Calculated properties

1. Li2Ge2Se5 in C2: DFT-HSE06 calculated band gap 2.5 eV